Si2CN4 (Aea2), Zr on Si's site, with chemical potentials relative to the elements of -4.49 eV for Zr and -2.98 eV for Si by r²SCAN with HSE06 band edges (remark: the host itself is unstable; the chemical potentials are unsure; not converged with the cell's size; not checked against measurements) -> formation energy (charge 0, Fermi level at VBM) 1.53 eV, formation energy (charge -1, Fermi level at VBM) 6.14 eV, formation energy (charge -2, Fermi level at VBM) 10.74 eV, E_form (EF at midgap) 1.53 eV
ordered Mg₀.₅Zn₀.₅O (Pmc2₁), substitutional Pt impurity at the Zn site, ordered phase of the alloy, optimal growth conditions for incorporation, chemical potentials of 0 eV (Pt) and -2.13 eV (Zn) relative to their elemental references by r²SCAN with HSE06 band edges (remark: the host itself is unstable; the chemical potentials are unsure; not checked against measurements) -> formation energy (charge +1, Fermi level at VBM) 0.75 eV, formation energy (charge 0, Fermi level at VBM) 3.12 eV, formation energy (charge -1, Fermi level at VBM) 6.13 eV, formation energy (charge -2, Fermi level at VBM) 9.86 eV, E_form (EF at midgap) 2.69 eV
ordered Mg₀.₂₅Zn₀.₇₅Se (P4̄3m), substitutional Er impurity at the Mg site, ordered phase of the alloy, optimal growth conditions for incorporation, chemical potentials of -2.82 eV (Er) and -1.24 eV (Mg) relative to their elemental references by r²SCAN with HSE06 band edges + a hydrogenic model with r²SCAN's band mass (remark: the guest's 4f shell is frozen; not checked against measurements) -> formation energy (charge 0, Fermi level at VBM) 2.05 eV
ordered Mg₀.₇₅Cd₀.₂₅Te (P4̄3m), interstitial Cl atom, atomically ordered alloy, growth limit most favourable to defect formation, chlorine chemical potential of -2.36 eV measured from the element by r²SCAN+rVV10 with HSE06 band edges (remark: a lower state may be missing; not checked against measurements) -> formation energy (charge -1, Fermi level at VBM) 2.85 eV, E_form (EF at midgap) 1.48 eV
ordered Hf₀.₅Zr₀.₅O₂ (P1̄), substitutional Pt impurity at the Zr site, ordered phase of the alloy, optimal growth conditions for incorporation, chemical potentials of 0 eV (Pt) and -9.04 eV (Zr) relative to their elemental references by r²SCAN with HSE06 band edges (remark: a lower state may be missing; not checked against measurements) -> formation energy (charge +2, Fermi level at VBM) 0.15 eV
hafnium oxide (HfO₂) (P4₂/nmc), substitutional Ca impurity at the Hf site, under the most favourable growth conditions for the dopant, Δμ_Ca = -5.88 eV and Δμ_Hf = -9.07 eV relative to the elemental phases by r²SCAN with HSE06 band edges (remark: not checked against measurements) -> formation energy (charge 0, Fermi level at VBM) 2.77 eV
B-niobium pentoxide, substitutional Bi impurity at the Nb site, under the most favourable growth conditions for the dopant, Δμ_Bi = -2.06 eV and Δμ_Nb = -7.36 eV relative to the elemental phases by r²SCAN with HSE06 band edges (remark: not checked against measurements) -> formation energy (charge 0, Fermi level at VBM) 2.38 eV, formation energy (charge -1, Fermi level at VBM) 4.89 eV, formation energy (charge -2, Fermi level at VBM) 7.06 eV, E_form (EF at midgap) 2.38 eV
calcium fluoride (CaF₂) (Fm3̄m), interstitial Co atom, atoms exchanged with reservoirs of the pure elements by DFT-HSE06 (remark: a lower state may be missing; a hybrid suits this metal reservoir poorly; not checked against measurements) -> formation energy (charge -1, Fermi level at VBM) 14.12 eV, formation energy (charge -3, Fermi level at VBM) 31.66 eV
cubic gallium antimonide, interstitial Pt atom, dopant-favourable growth limit, μ_Pt − μ_Pt(elemental) = -1.32 eV by r²SCAN+rVV10 with HSE06 band edges (remark: an unsure finite-size correction; a lower state may be missing; not checked against measurements) -> formation energy (charge 0, Fermi level at VBM) 2.43 eV, E_form (EF at midgap) 2.43 eV
alpha-Ga2O3 (R-3c), Sr on Ga's site, in the growth that favours it most, with chemical potentials relative to the elements of -5.75 eV for Sr and -3.53 eV for Ga by r²SCAN with HSE06 band edges + a polaron self-interaction correction (remark: not converged with the cell's size; not checked against measurements) -> formation energy (charge 0, Fermi level at VBM) 4.32 eV
ordered In₀.₂₅Al₀.₇₅As (P4̄3m), substitutional Zn impurity at the Al site, ordered phase of the alloy, optimal growth conditions for incorporation, chemical potentials of -0.22 eV (Zn) and -1.03 eV (Al) relative to their elemental references by r²SCAN with HSE06 band edges (remark: not checked against measurements) -> formation energy (charge 0, Fermi level at VBM) 0.80 eV, formation energy (charge -1, Fermi level at VBM) 0.95 eV, E_form (EF at midgap) -0.12 eV
magnesium aluminate spinel, substitutional Pd impurity at the Mg site, under the most favourable growth conditions for the dopant, Δμ_Pd = -0.09 eV and Δμ_Mg = -5.14 eV relative to the elemental phases by r²SCAN with HSE06 band edges (remark: an unsure finite-size correction; not checked against measurements) -> formation energy (charge +3, Fermi level at VBM) -1.02 eV
α-tellurium dioxide (P4₁2₁2), substitutional P impurity at the Te site, atoms exchanged with reservoirs of the pure elements by DFT-HSE06 (remark: not checked against measurements) -> formation energy (charge -1, Fermi level at VBM) -0.19 eV
Bi₃SbTe₆ (R3̄m), interstitial H atom, atomically ordered alloy, growth limit most favourable to defect formation, hydrogen chemical potential of -0.71 eV measured from the element by r²SCAN+rVV10 with HSE06 band edges (remark: a lower state may be missing; not checked against measurements) -> formation energy (charge +1, Fermi level at VBM) 1.18 eV, formation energy (charge 0, Fermi level at VBM) 1.85 eV, formation energy (charge -1, Fermi level at VBM) 2.10 eV, E_form (EF at midgap) 1.53 eV
WO3 (P21/c), interstitial Ru, in the growth that favours it most, with chemical potentials relative to the elements of 0 eV for Ru by r²SCAN with HSE06 band edges (remark: a lower state may be missing; an unsure finite-size correction; not checked against measurements) -> formation energy (charge +6, Fermi level at VBM) -10.81 eV, formation energy (charge +5, Fermi level at VBM) -9.85 eV, E_form (EF at midgap) -2.09 eV
Al₇BN₈ (Cm), substitutional Ag impurity at the B site, ordered phase of the alloy, optimal growth conditions for incorporation, chemical potentials of 0 eV (Ag) and -1.72 eV (B) relative to their elemental references by r²SCAN with HSE06 band edges (remark: the host itself is unstable; the chemical potentials are unsure; not converged with the cell's size; not checked against measurements) -> formation energy (charge +1, Fermi level at VBM) 2.29 eV, formation energy (charge 0, Fermi level at VBM) 3.12 eV, formation energy (charge -1, Fermi level at VBM) 4.56 eV, formation energy (charge -2, Fermi level at VBM) 6.83 eV, formation energy (charge -3, Fermi level at VBM) 12.38 eV, E_form (EF at midgap) 1.74 eV
orthorhombic antimony selenide (Pnma), interstitial W atom, dopant-favourable growth limit, μ_W − μ_W(elemental) = -0.88 eV by r²SCAN+rVV10 with HSE06 band edges (remark: a lower state may be missing; an unsure finite-size correction; not checked against measurements) -> formation energy (charge +6, Fermi level at VBM) -0.82 eV
ordered Sc₀.₁₂₅Al₀.₈₇₅N (Cm), substitutional Li impurity at the Al site, ordered alloy, Wyckoff position 2a, neighbors: 4 N, mean distance 1.91 Å, optimal growth conditions for incorporation on this site, element-referenced chemical potentials Li: -0.56 eV, Al: -2.23 eV by r²SCAN with HSE06 band edges + a polaron self-interaction correction (remark: a lower state may be missing; the host itself is unstable; the chemical potentials are unsure; not checked against measurements) -> formation energy (charge -1, Fermi level at VBM) 5.38 eV
rhombohedral perovskite lanthanum aluminate, interstitial C atom, dopant-favourable growth limit, μ_C − μ_C(elemental) = 0 eV by r²SCAN with HSE06 band edges (remark: a lower state may be missing; an unsure finite-size correction; not checked against measurements) -> formation energy (charge +4, Fermi level at VBM) -3.34 eV
tantalum(V) nitride (Ta₃N₅) (Cmcm), substitutional Sc impurity at the Ta site, Wyckoff 4c, coordination shell 6 × N, avg. distance 2.08 Å, μ − μ(element) = -3.73 eV for Sc and -1.68 eV for Ta by r²SCAN with HSE06 band edges (remark: not checked against measurements) -> formation energy (charge +3, Fermi level at VBM) 0.64 eV, formation energy (charge +2, Fermi level at VBM) 1.36 eV, formation energy (charge +1, Fermi level at VBM) 2.57 eV, formation energy (charge 0, Fermi level at VBM) 3.98 eV
orthorhombic antimony trisulfide, interstitial Mo atom, dopant-favourable growth limit, μ_Mo − μ_Mo(elemental) = -1.92 eV by r²SCAN+rVV10 with HSE06 band edges (remark: a lower state may be missing; an unsure finite-size correction; not checked against measurements) -> formation energy (charge +6, Fermi level at VBM) -1.87 eV
ordered In₀.₇₅Al₀.₂₅As (P4̄3m), substitutional Pd impurity at the In site, ordered phase of the alloy, optimal growth conditions for incorporation, chemical potentials of -0.78 eV (Pd) and -0.57 eV (In) relative to their elemental references by r²SCAN+rVV10 with HSE06 band edges (remark: not converged with the cell's size; not checked against measurements) -> formation energy (charge +2, Fermi level at VBM) 2.23 eV
ordered In₀.₅Al₀.₅P (P4̄m2), substitutional Ir impurity at the Al site, under the most favourable growth conditions for the dopant, Δμ_Ir = -1.21 eV and Δμ_Al = -0.86 eV relative to the elemental phases by r²SCAN with HSE06 band edges (remark: not checked against measurements) -> formation energy (charge +2, Fermi level at VBM) 1.74 eV, formation energy (charge -1, Fermi level at VBM) 4.07 eV, formation energy (charge -2, Fermi level at VBM) 6.13 eV, formation energy (charge -3, Fermi level at VBM) 8.86 eV
cubic scandium oxide, substitutional As impurity at the O site, under the most favourable growth conditions for the dopant, Δμ_As = 0 eV and Δμ_O = -4.31 eV relative to the elemental phases by r²SCAN with HSE06 band edges (remark: an unsure finite-size correction; not checked against measurements) -> formation energy (charge +7, Fermi level at VBM) -8.34 eV